First-principles data

BLYP predicts that rhombohedral La$_2$ScAlO$_6$ (space group R$\bar{3}$) (remark: doubtful: it includes the strain energy of another functional's geometry) has a LaAlO$_3$–LaScO$_3$ mixing energy (R$\bar{3}$c endmembers as reference) of 4.681 meV per atom.